Simulation summary

With DFT-r2SCAN, we obtain for Fe3Co2 (P4/mmm) a permittivity at 633 nm (ε1) of -0.36 and a permittivity at 633 nm (ε2) of 19. Calculations on Ba3Sn2Bi3 (C2/m) with r2SCAN+rVV10 yield a permittivity at 633 nm (ε1) of 5.7 and a permittivity at 633 nm (ε2) of 16. With DFT-r2SCAN, we obtain for trigonal Zn$_2$Ag$_3$La$_4$ (P$\bar{3}$m1) a permittivity at 633 nm (ε1) of -9.4 and a permittivity at 633 nm (ε2) of 20. With DFT-r2SCAN, we obtain for monoclinic Zn$_2$Cu$_3$Ni (C2/m) a permittivity at 633 nm (ε1) of -14 and a permittivity at 633 nm (ε2) of 14. With DFT-r2SCAN, we obtain for orthorhombic ZnAu$_3$Y$_2$ (Fmmm) a permittivity at 633 nm (ε1) of -8.6 and a permittivity at 633 nm (ε2) of 12. With r2SCAN+rVV10, we obtain for monoclinic Rh$_3$NiSe$_8$ (C2/m) a permittivity at 633 nm (ε1) of 1.1 and a permittivity at 633 nm (ε2) of 17. With DFT-r2SCAN, we obtain for Mg3Au4Zn2 (C2/m) a permittivity at 633 nm (ε1) of -22 and a permittivity at 633 nm (ε2) of 16. Calculations on orthorhombic SnGaSe$_3$ (Cmc2$_1$) with r2SCAN+rVV10 yield a permittivity at 633 nm (ε1) of 13 and a permittivity at 633 nm (ε2) of 5.2. With DFT-r2SCAN, we obtain for tetragonal In$_2$Ti$_5$Sb (I4/mmm) a permittivity at 633 nm (ε1) of -2.1 and a permittivity at 633 nm (ε2) of 23. Calculations on Nb2FeAl3 (P63/mmc) with DFT-r2SCAN yield a permittivity at 633 nm (ε1) of 2.9 and a permittivity at 633 nm (ε2) of 23. Calculations on rhombohedral ScY$_3$Ba$_3$Te$_8$ (R$\bar{3}$m) with r2SCAN+rVV10 yield a permittivity at 633 nm (ε1) of 5.9 and a permittivity at 633 nm (ε2) of 0.94. Calculations on rhombohedral Al$_2$Au$_4$MgY (R$\bar{3}$m) with DFT-r2SCAN yield a permittivity at 633 nm (ε1) of -13 and a permittivity at 633 nm (ε2) of 12. With DFT-r2SCAN, we obtain for CaAuZn4 (Cmcm) a permittivity at 633 nm (ε1) of -23 and a permittivity at 633 nm (ε2) of 14. With DFT-r2SCAN, we obtain for trigonal Y$_3$SeS$_2$ (P$\bar{3}$m1) a permittivity at 633 nm (ε1) of -6.9 and a permittivity at 633 nm (ε2) of 2.3. Calculations on rhombohedral Sc$_8$GeP$_3$Te$_4$ (R$\bar{3}$m) with DFT-r2SCAN yield a permittivity at 633 nm (ε1) of 6.3 and a permittivity at 633 nm (ε2) of 11. Calculations on SrPd2Ag2Al (Cmmm) with DFT-r2SCAN yield a permittivity at 633 nm (ε1) of -9.0 and a permittivity at 633 nm (ε2) of 16.